{"compound": "PbGaSbO6", "space_group": "P42nm", "system": "temperature: 300, bands: hse06, carriers: electrons, doping: 19", "method": "strained cells' levels (r²SCAN, without spin-orbit coupling)", "CBM deformation potential E_def [eV]": 8.9}